Crystal	Symmetry	System	Functional	Strain energy [meV/atom]	Mean in-plane normal stress in the tension-positive convention [GPa]
Bi2TeSe	P3m1	+2.25% biaxial strain in the (0001) plane	PBE+D3(BJ)	6.371	1.490